Calculated properties

We ran DFT (r2SCAN) on AuAg5Ti4 (Amm2) (remark: doubtful: the cell and its end members may not have kept one structure) and found that its energy of mixing from Ti2Au3 and Ti2Ag3 in the I4/mmm structure is -5.078 meV/atom.